| crystal | functional | remark | result |
|---|---|---|---|
| 1L SnS/Ga(010) | r2SCAN+rVV10 with HSE06 band edges | the sheet didn't stay whole; this method failed a lab check: a barrier's change between two contacts, against spectra | n-type barrier height 0.883 eV; p-type barrier height 1.26 eV |
| P-6m2 WC(11-20) on Fd-3m C(110), fit 4 | r2SCAN+rVV10 with HSE06 band edges | this method failed a lab check: a barrier's change between two metals on one substrate | n-type barrier height 4.10 eV; p-type barrier height 1.20 eV |
| V3Sn(110) (Pm-3n)/BN(110) (F-43m) Schottky contact | r2SCAN+rVV10 with HSE06 band edges | this method failed a lab check: a barrier's change between two metals on one substrate | n-type barrier height 3.08 eV; p-type barrier height 2.71 eV |
| ErSb(100) (Fm-3m)/SrS(100) (Fm-3m) Schottky contact, coincidence cell 2 | r2SCAN+rVV10 with HSE06 band edges | this method failed a lab check: a barrier's change between two metals on one substrate; 4f levels left out | n-type barrier height 1.62 eV; p-type barrier height 1.79 eV |
| Sn(110) (I4_1/amd)/NaI(100) (Fm-3m) Schottky contact | r2SCAN+rVV10 with HSE06 band edges | this method failed a lab check: a barrier's change between two metals on one substrate | n-type barrier height 2.65 eV; p-type barrier height 1.82 eV |
| Pt(111) (Fm-3m)/PbF2(111) (Fm-3m) Schottky contact, coincidence cell 2 | r2SCAN+rVV10 with HSE06 band edges | this method failed a lab check: a barrier's change between two metals on one substrate | n-type barrier height 3.24 eV; p-type barrier height 2.19 eV |
| Ta2B(001) (I4/mcm)/ZnGa2O4(100) (Fd-3m) Schottky contact | r2SCAN+rVV10 with HSE06 band edges | this method failed a lab check: a barrier's change between two metals on one substrate | n-type barrier height 0.493 eV; p-type barrier height 3.93 eV |
| Hf(0001) (P6_3/mmc)/BaSnO3(110) (Pm-3m) Schottky contact, coincidence cell 2 | r2SCAN+rVV10 with HSE06 band edges | this method failed a lab check: a barrier's change between two metals on one substrate | n-type barrier height -0.804 eV; p-type barrier height 3.39 eV |
| Pa-3 CuS2(100) on Fm-3m LiH(100) | r2SCAN+rVV10 with HSE06 band edges | this method failed a lab check: a barrier's change between two metals on one substrate | n-type barrier height 3.50 eV; p-type barrier height 0.464 eV |
| MoO2(010) (P2_1/c)/BiGaO3(010) (Pcca) Schottky contact | r2SCAN+rVV10 with HSE06 band edges | this method failed a lab check: a barrier's change between two metals on one substrate | n-type barrier height 2.26 eV; p-type barrier height 0.680 eV |
| Yb3Ge5 on CdSe(0001) | r2SCAN with HSE06 band edges | this method failed a lab check: a barrier's change between two contacts on one III–V crystal; this method failed a lab check: a barrier's change between two nitrides or other such compounds on Si or Ge | n-type barrier height -0.561 eV; p-type barrier height 1.98 eV |
| FeCo(110) (Pm-3m)/B(11-20) (R-3m) Schottky contact | r2SCAN+rVV10 with HSE06 band edges | this method failed a lab check: a barrier's change between two metals on one substrate | n-type barrier height 2.12 eV; p-type barrier height -0.0647 eV |
| Tl/BP(110) metal-semiconductor junction | r2SCAN with HSE06 band edges | this method failed a lab check: a barrier's change between two contacts on one III–V crystal; this method failed a lab check: a barrier's change between two nitrides or other such compounds on Si or Ge | n-type barrier height 1.41 eV; p-type barrier height 0.535 eV |
| TiSe2(0001) (P-3m1)/Al2O3(0001) (R-3c) Schottky contact | r2SCAN+rVV10 with HSE06 band edges | this method failed a lab check: a barrier's change between two metals on one substrate | n-type barrier height 6.40 eV; p-type barrier height 1.80 eV |
| Nb5Se4(100) (I4/m)/MgS(100) (Fm-3m) Schottky contact | r2SCAN+rVV10 with HSE06 band edges | this method failed a lab check: a barrier's change between two metals on one substrate | n-type barrier height 2.06 eV; p-type barrier height 1.78 eV |
| Ti3Al(10-10) (P6_3/mmc)/CaO(100) (Fm-3m) Schottky contact | r2SCAN+rVV10 with HSE06 band edges | this method failed a lab check: a barrier's change between two metals on one substrate | n-type barrier height 1.08 eV; p-type barrier height 4.23 eV |
| Mo2N(100) (I4_1/amd)/BaTiO3(210) (P4mm) Schottky contact | r2SCAN+rVV10 with HSE06 band edges | this method failed a lab check: a barrier's change between two metals on one substrate | n-type barrier height 0.0963 eV; p-type barrier height 3.19 eV |
| TiAl3(001) (I4/mmm)/BaB2Se6(001) (Cmce) Schottky contact | r2SCAN+rVV10 with HSE06 band edges | this method failed a lab check: a barrier's change between two metals on one substrate | n-type barrier height 1.03 eV; p-type barrier height 1.56 eV |
| Fm-3m ScSe(100) on Fm-3m MgO(100) | r2SCAN+rVV10 with HSE06 band edges | this method failed a lab check: a barrier's change between two metals on one substrate | n-type barrier height 3.70 eV; p-type barrier height 2.99 eV |
| Pt(001) bonded to ZrSiO4(100) (zircon type) | r2SCAN+rVV10 with HSE06 band edges | - | n-type barrier height 2.87 eV |
| TaTe4(110) (P4/mcc)/ZnS(110) (F-43m) Schottky contact | r2SCAN+rVV10 with HSE06 band edges | this method failed a lab check: a barrier's change between two metals on one substrate | n-type barrier height 1.73 eV; p-type barrier height 1.67 eV |
| Pb on AlGaAs2(001) | r2SCAN with HSE06 band edges | this method failed a lab check: a barrier's change between two contacts on one III–V crystal; this method failed a lab check: a barrier's change between two nitrides or other such compounds on Si or Ge | n-type barrier height 1.31 eV; p-type barrier height 0.432 eV |
| Be on BP(110) | r2SCAN with HSE06 band edges | this method failed a lab check: a barrier's change between two contacts on one III–V crystal; this method failed a lab check: a barrier's change between two nitrides or other such compounds on Si or Ge | n-type barrier height 1.42 eV; p-type barrier height 0.532 eV |
| 1L SnSe/TaSe2 | r2SCAN+rVV10 with HSE06 band edges | this method failed a lab check: a barrier's change between two contacts, against spectra | n-type barrier height 1.55 eV; p-type barrier height -0.00950 eV |